Computed values

amorphous Ga-Zn oxide (Ga:Zn = 2:1), Ga atom (bonded to 4 O; 3.75 Å from the defect) at an O vacancy holding two H (charge 0; as two H on metals; the missing O was bonded to 2 Ga and 1 Zn; nearest metals Ga at 1.7 Å, Zn at 1.8 Å, Ga at 2.1 Å, Ga at 3.0 Å and Ga at 3.3 Å)
functional: LAK on r²SCAN geometries
remark: such values missed their lab check; a learned potential made the glass
C_Q(⁷¹Ga): 10.3 MHz

non-crystalline Ga-Zn oxide of metal composition Ga:Zn = 5:1, Ga atom (bonded to 4 O at 1.80 to 1.88 Å) (the lower in coupling of 2 such), undefected host, quenched structure no. 4
functional: r²SCAN with semicore states
remark: such values missed their lab check; a learned potential made the glass
C_Q(⁷¹Ga): 15.3 MHz

non-crystalline In-Ga oxide of metal composition In:Ga = 1:1, Ga atom (bonded to 4 O; 3.04 Å from the defect) at an O vacancy (charge 0; the missing O was bonded to 3 In and 1 Ga; nearest metals In at 1.7 Å, Ga at 1.8 Å, In at 2.2 Å, In at 2.6 Å and Ga at 3.0 Å)
functional: r2SCAN
remark: such values missed their lab check; a learned potential made the glass; the sign means little, as η is near 1
C_Q(⁷¹Ga): -25.1 MHz
electric-field-gradient (EFG) asymmetry η: 0.92

amorphous InGaZnO_x (In/Ga/Zn molar ratio 2/3/1), Ga atom (bonded to 4 O at 1.83 to 1.95 Å), undefected host, quenched structure no. 6
functional: LAK on r²SCAN geometries
remark: such values missed their lab check; a learned potential made the glass
C_Q(⁷¹Ga): 20.6 MHz

Ga2O3 in the amorphous state, Ga atom (bonded to 4 O; 3.76 Å from the defect) at an O vacancy holding two H (charge 0; as two H on metals; the missing O was bonded to 3 Ga; nearest metals Ga at 1.8 Å, Ga at 1.9 Å, Ga at 2.0 Å, Ga at 2.8 Å and Ga at 3.2 Å)
functional: r2SCAN
remark: such values missed their lab check; a learned potential made the glass
C_Q(⁷¹Ga): 16.5 MHz
electric-field-gradient (EFG) asymmetry η: 0.38

non-crystalline In-Ga oxide of metal composition In:Ga = 1:2, Ga atom (bonded to 5 O at 1.87 to 2.12 Å) (the lower in coupling of 2 such), undefected host, quenched structure no. 3
functional: r²SCAN with semicore states
remark: such values missed their lab check; a learned potential made the glass
C_Q(⁷¹Ga): -15.9 MHz

amorphous InGaZnO_x (In/Ga/Zn molar ratio 1/3/2), Ga atom (bonded to 4 O; 3.44 Å from the defect) at an O vacancy holding one H (charge +1; as H on metal; the missing O was bonded to 3 Ga; nearest metals Ga at 1.8 Å, Ga at 1.8 Å, Ga at 3.3 Å, Ga at 3.4 Å and Ga at 3.4 Å)
functional: HSE06 on r²SCAN geometries
remark: such values missed their lab check; a learned potential made the glass
C_Q(⁷¹Ga): 24.4 MHz

amorphous In-Ga oxide (In:Ga = 1:5), Ga atom (bonded to 5 O at 1.90 to 2.14 Å), defect-free, quenched sample 4
functional: LAK on r²SCAN geometries
remark: such values missed their lab check; a learned potential made the glass
C_Q(⁷¹Ga): 27.2 MHz

non-crystalline In-Ga oxide of metal composition In:Ga = 2:1, Ga atom (bonded to 4 O; 2.32 Å from the defect) at interstitial H (charge -1; as H on metal; nearest metals In at 1.9 Å, In at 1.9 Å, Ga at 2.3 Å, In at 3.2 Å and Ga at 3.3 Å)
functional: HSE06 on r²SCAN geometries
remark: such values missed their lab check; a learned potential made the glass; usually not the lowest form at this charge; the sign means little, as η is near 1
C_Q(⁷¹Ga): 13.5 MHz

non-crystalline Ga-Zn oxide of metal composition Ga:Zn = 1:1, Ga atom (neighbours O at 1.79, 1.83, 1.89 and 1.99 Å; nearest metal Zn at 2.76 Å; 2.69 Å from the defect) at an O vacancy (charge +2; the missing O was bonded to 2 Ga and 1 Zn; nearest metals Ga at 1.8 Å, Zn at 2.5 Å, Ga at 2.6 Å, Ga at 2.7 Å and Ga at 3.4 Å)
functional: LAK on r²SCAN geometries
remark: such values missed their lab check; a learned potential made the glass; includes a lasting rearrangement of the glass
C_Q(⁷¹Ga): -17.2 MHz
electric-field-gradient (EFG) asymmetry η: 0.45

amorphous InGaZnO_x (In/Ga/Zn molar ratio 10/1/1), Ga atom (bonded to 4 O and 1 H; to 4 O without the defect; 1.97 Å from the defect) at interstitial H (charge -1; as H on metal; nearest metals Zn at 1.9 Å, Ga at 2.0 Å, In at 2.1 Å, In at 3.1 Å and In at 3.1 Å)
functional: HSE06 on r²SCAN geometries
remark: such values missed their lab check; a learned potential made the glass; usually not the lowest form at this charge
C_Q(⁷¹Ga): -10.0 MHz

amorphous InGaZnO_x (In/Ga/Zn molar ratio 1/3/6), Ga atom (bonded to 4 O; 2.72 Å from the defect) at an O vacancy holding one H (charge -1; as H on metal; the missing O was bonded to 2 Ga and 2 Zn; nearest metals Zn at 1.8 Å, Zn at 2.2 Å, Ga at 2.7 Å, Ga at 3.1 Å and Ga at 3.4 Å)
functional: HSE06 on r²SCAN geometries
remark: such values missed their lab check; a learned potential made the glass; it may ionize in a larger cell; metals trap two of the electrons, and in HSE06 such forms are almost never as stable as charge +1
C_Q(⁷¹Ga): -33.3 MHz

non-crystalline Ga-Zn oxide of metal composition Ga:Zn = 1:2, Ga atom (bonded to 4 O; 3.88 Å from the defect) at interstitial H (charge -1; as a hydroxyl; nearest metals Ga at 2.3 Å, Ga at 2.5 Å, Ga at 2.5 Å, Zn at 3.0 Å and Zn at 3.5 Å)
functional: HSE06 on r²SCAN geometries
remark: such values missed their lab check; a learned potential made the glass; metals trap two of the electrons, and in HSE06 such forms are almost never as stable as charge +1
C_Q(⁷¹Ga): 15.4 MHz

amorphous InGaZnO_x (In/Ga/Zn molar ratio 1/4/1), Ga atom (bonded to 4 O at 1.81 to 1.92 Å), undefected host, quenched structure no. 6
functional: LAK on r²SCAN geometries
remark: such values missed their lab check; a learned potential made the glass; the sign means little, as η is near 1
C_Q(⁷¹Ga): -17.1 MHz

amorphous InGaZnO_x (In/Ga/Zn molar ratio 3/2/1), Ga atom (bonded to 4 O; to 5 O without the defect; 2.30 Å from the defect) at an O vacancy (charge +2; the missing O was bonded to 1 In and 2 Ga; nearest metals In at 2.3 Å, Ga at 2.3 Å, Ga at 2.4 Å, In at 2.9 Å and In at 3.4 Å)
functional: LAK on r²SCAN geometries
remark: such values missed their lab check; a learned potential made the glass; includes a lasting rearrangement of the glass
C_Q(⁷¹Ga): 29.6 MHz

amorphous In-Ga-Zn oxide (In:Ga:Zn = 3:1:2), Ga atom (bonded to 4 O; 3.58 Å from the defect) at an O vacancy with one H 2.0 Å away (charge -1; as H on metal; the missing O was bonded to 3 In; the metals nearest to the vacant site are In at 1.7 Å, In at 1.7 Å, In at 2.2 Å, Ga at 3.6 Å and Ga at 3.6 Å)
functional: r2SCAN
remark: such values missed their lab check; a learned potential made the glass; metals trap two of the electrons, and in HSE06 such forms are almost never as stable as charge +1
C_Q(⁷¹Ga): -9.5 MHz
electric-field-gradient (EFG) asymmetry η: 0.79

non-crystalline In-Ga oxide of metal composition In:Ga = 3:1, Ga atom (bonded to 4 O at 1.82 to 1.95 Å), undefected host, quenched structure no. 7
functional: r²SCAN with semicore states
remark: such values missed their lab check; a learned potential made the glass
C_Q(⁷¹Ga): 25.6 MHz

low-density non-crystalline InGaZnO4 (mass density 5.53 g/cm³), Ga atom (bonded to 4 O; 3.97 Å from the defect) at an O vacancy holding one H (charge -1; as H on metal; the missing O was bonded to 1 Ga and 2 Zn; nearest metals Zn at 1.2 Å, Zn at 1.8 Å, Ga at 1.9 Å, Zn at 3.3 Å and Ga at 3.8 Å)
functional: HSE06 on r²SCAN geometries
remark: such values missed their lab check; a learned potential made the glass; it may ionize in a larger cell; metals trap two of the electrons, and in HSE06 such forms are almost never as stable as charge +1
C_Q(⁷¹Ga): -17.0 MHz

amorphous InGaZnO_x (In/Ga/Zn molar ratio 1/2/1), Ga atom (bonded to 5 O at 1.85 to 2.10 Å), undefected host, quenched structure no. 7
functional: LAK on r²SCAN geometries
remark: such values missed their lab check; a learned potential made the glass
C_Q(⁷¹Ga): -11.4 MHz

non-crystalline Ga-Zn oxide of metal composition Ga:Zn = 1:5, Ga atom (bonded to 4 O at 1.83 to 1.87 Å), undefected host, quenched structure no. 4
functional: LAK on r²SCAN geometries
remark: such values missed their lab check; a learned potential made the glass
C_Q(⁷¹Ga): -15.3 MHz